Task: estimate the r2SCAN+rVV10 result for the etch step CH3F(g) → CH3 (on 1 O) + F (on 1 Hf) (CH3F breaking its C-F bond) on bare amorphous HfO2 (1.19 nm² cell) (remark: not checked against measurements; one patch of a glass that a learned potential made).
Answer: E(TS) − E(adsorbed state) 1.04 eV, apparent activation barrier relative to the separated reactants -0.02 eV and activation barrier in the reverse direction 1.94 eV

Q: What does r2SCAN+rVV10 give for single Mo adatom on a free-standing pristine hexagonal SiO2 bilayer (where it lands) (remark: this method missed its lab check)?
A: The vertical distance from the sheet midplane is 4.67 Å.

Q: What does HSE06 ΔSCF give for an O atom (bonded to 2 Si at 1.60 to 1.64 Å with an angle of 150°; 3.0 Å from the defect's centre; 4.2 Å into the amorphous SiO2 from the interface) at interstitial H (charge -1; 4.5 Å into the amorphous SiO2 from the interface) in a stack of SiO2 on (001)-oriented Si0.5Ge0.5 strained to match the silicon lattice (remark: atoms' shifts narrowly missed their lab check; one small model of the interface; the alloy is an ordered stand-in)?
A: The O 1s BE shift (reference: mean peak position inside the amorphous SiO2, defect absent) is -1.10 eV.

Task: estimate the HSE06 ΔSCF on r2SCAN+rVV10 geometries result for a C atom (in C3H9Si; bonded to 3 H and Si; one of 3 alike) of the adsorbed product of the step N-H* + SiMe3(NMe2) → N-SiMe3* + HNMe2 on Si(100)-(2×1) slab with one NH2 at the same end of every dimer in a row and one H at the opposite end (coverage 0.85 per nm²) (remark: its lab check passed, but had no case like this; the product may have lower forms).
Answer: C 1s binding energy (referenced to the vacuum level of the adsorbate-free surface, calibrated to one measured line) 288.79 eV